Calculated properties

NbTa2Hf2C5 (space group I4/mmm), neutral Nb-site vacancy (V_Nb), supercell size: 50 atoms, reference: pure elements / r²SCAN+SOC (remark: doubtful: it includes the strain energy of another functional's geometry) / ΔEf: 5.36 eV
RhIr3La2Ge4 (space group P-4m2), neutral Ir antisite on the Ge site (Ir_Ge) (site 3 of 3), calculated in a cell of 30 atoms / r²SCAN-L / near-Fermi-level density of states (DOS, window half-width ≈ 0.4 eV): 0.548 states/eV per atom
(11-20)-oriented SrBaCl4 surface (space group R-3m), thickness t = 10.0 Å / PBEsol+D3(BJ) / electron affinity: 1.57 eV
WSnS4 (space group Pmmn), sheet, 1 layer / HSE (remark: doubtful: it includes the strain energy of another functional's geometry) / heat of formation: -0.28 eV atom⁻¹
LaPb (space group I41/amd), (001) surface, 22.1 Å film / DFT-LDA / electron work function: 3.17 eV
In2LaCsI6 (space group R3), In-site Cd (Cd_In) (site 1 of 2), doped with 12.5% cadmium / r²SCAN / net μ_spin per cell: 1 Bohr magnetons / largest atomic spin magnetic moment: 0.464 Bohr magnetons
Cd3PbSe2Te2 (space group Pmm2) / r²SCAN / electron effective mass: 0.25 m0
CuPd6Pt (space group P4/mmm) / GGA-PBEsol / near-Fermi-level density of states (DOS, window half-width ≈ 0.4 eV): 1.455 states/eV per atom
HgCdSe2 (space group Cm) / SevenNet-0+D3(BJ) (machine-learned potential) / heat of formation: -0.37 eV atom⁻¹
MgSeO4 (space group I-4), S substituting for O, 1 in 16 / HSE / theoretical largest gap near EF: 4.786 eV / theoretical HOMO-LUMO gap: 4.786 eV
Al6In2AsSb7 (space group P3m1), In-site Cd (Cd_In) (next to 3 As and 1 Sb), 1 out of 6 / r²SCAN+rVV10 / substitution energy: 0.72 eV
Pd4La2Sb3As (space group P-4m2) / MS1 / near-Fermi-level density of states (DOS, window half-width ≈ 0.4 eV): 0.364 states/eV per atom